Computed values

[rev-vdW-DF2] Cd2ClFeO3 [No. 129]: formation energy = -1.1 eV/atom
[mBEEF] Ag3Ca4Rh [No. 166]: volume = 25 Å³/atom
[WC] BaFScTe2 [No. 123]: bulk modulus = 56 GPa
[PBEsol+DMFT] CoRh2S4 [No. 227]: largest lasting moment of a d shell in the paramagnet = 0.395 μB, largest instantaneous moment of a d shell = 1.530 μB, mass enhancement of the quasiparticles = 1.316
[LAK] HfPt4Se7Te3 [No. 156]: density of states within about 0.4 eV of the Fermi level = 0.243 states/eV per atom
[PET-OMat-S (machine-learned potential)] Ir7Zr [No. 225]: formation energy = -0.4 eV/atom
[evGW@r2SCAN] AgAlMg2Te4 [No. 121], biaxial ε∥ = -0.5%, (100) plane: computed smallest direct gap = 3.304 eV
[DFT (r2SCAN)] Cs2Rb2SeTe [No. 39] (remark: doubtful): hole mass (harmonic mean over directions) = 2.703 m_e